First-principles data

crystal  space group  system  theory  remark  surface energy γ [J m-2]
Ba2TiO4(010) surface  P21/c  -  r2SCAN  -  0.7
LiNiCuSi(111) surface  F-43m  no spin  r2SCAN  -  1.2
Rh3PdIn4(110) surface  I4/mmm  -  r2SCAN  -  1.2
ScPtGa2(021) surface  Cmcm  -  r2SCAN  -  1.5
NdBeSiBN4  P31c  (10-12) surface  r2SCAN  may be polar  1.9
SnGe7(110) surface  P-43m  -  r2SCAN+rVV10  -  1.2
Rh2TiGe(102) surface  I4/mmm  -  r2SCAN  -  1.9
NbMoSe(001) surface  P4/nmm  -  r2SCAN+rVV10  -  0.3
Al3BC(21-30) surface  P63cm  -  r2SCAN  -  1.9
CaPd9Hg2(114) surface  I4/mmm  -  r2SCAN  -  1.3
pyrochlore Y2Mn2O7(331) surface  -  -  r2SCAN  may be polar  1.6
Ti6Ru6OsAl(40-41) surface  R-3  -  r2SCAN  -  3.1
Ta2Fe3AlSb(01-18) surface  R3m  no spin  r2SCAN  may be polar  2.6
Ruddlesden-Popper SrLa2Al2O7(001) surface  -  -  r2SCAN  -  1.0
Sr3B2N4(210) surface  Pm-3m  -  r2SCAN  perhaps lowered by a distortion  1.1
Li3Sb(OH)6Cl2(11-20) surface  P63mc  -  r2SCAN+rVV10  -  0.4
K2PbSnIBrCl4(-111) surface  P-1  -  r2SCAN+rVV10  -  0.2
CaMgPd(210) surface  Pnma  -  r2SCAN  -  0.8
Sc15VReRu8Pt7(21-31) surface  R3m  -  PBEsol  -  2.1
half-Heusler ZrPtPb(111) surface  -  -  r2SCAN+rVV10  -  1.8
Hf3Co2CuInSb2(141) surface  Imm2  no spin  r2SCAN  may be polar  2.1
PdHf7O16(010) surface  P1  -  r2SCAN  -  1.5
TiSbTe(110) surface  P4/nmm  -  r2SCAN  -  0.2
Hf6N  Pmma  (611) surface  r2SCAN  -  2.2